| Crystal | Symmetry | System | Theory | E_sol(Cu) [eV] | Dissolution energy of copper at saturation [eV] | Relaxation volume of the Cu solute [Å³] | Heat of solution at saturation minus that from the element [eV] |
|---|---|---|---|---|---|---|---|
| FeB3 | C2/m | dilute Cu solute | DFT (r2SCAN) | 1.71 | 1.71 | 4.6 | 0.00 |
| V5Al2C3 | R-3m | dilute Cu solute | DFT (r2SCAN) | 0.81 | 1.12 | -0.6 | 0.31 |